LAK predicts that Mg (magnesium) (space group I4/mmm) (structure optimized with r2SCAN) (remark: in the main functional it relaxed into a higher symmetry; the lattice has imaginary phonons at 295 K in one or more functionals) has an average carrier speed at the Fermi level of 13.1 ×10⁵ m/s.
BEEF-vdW on rescaled rev-vdW-DF2 geometries gives I in place of one Ru atom 4.2 Å below the Ru(0001) surface (remark: the same calculation in rev-vdW-DF2 missed its lab check on pure metals) a reaction energy for substituting I for Ru, consuming HI(g) and yielding ½ H2(g) and Ru(s) of 3.65 eV.
RPBE//rev-vdW-DF2 predicts that H scission step BH2OC(CF3)(CHC(CF3)(O))* → BHOC(CF3)(CHC(CF3)(O))* + H* on the (211) facet of Ir (remark: a bond is so stretched that an adsorbate may be little more than its pieces; the barrier may be far too high, as the path may not begin at the reactant's lowest pose) has a forward activation barrier from the adsorbed reactant of 1.00 eV.
transition-state theory on rev-vdW-DF2//r²SCAN+rVV10 predicts that the reaction RuO4 → RuO4* (in which the surface's Si-N bond parts) at a full inhibitor layer of butanoic acid (bound by nPrCOOH + NH2* → C4H7O2* + NH3; 4.3 per nm²) on a-Si3N4 with 4.3 NH2/nm² and 4.3 NH/nm² (A = 1.16 nm², P = 10 Pa) (remark: not checked against measurements; from a constrained structure, not a true saddle; its edge-sharing tetrahedra may be unusually reactive; its electronic state is in doubt; one patch of a glass that a learned potential made; the slab has a lower form; with estimated vibrations) has a log10 of the first-order rate constant for reaction of the adsorbed species, in s⁻¹, at 250 °C of -38.1.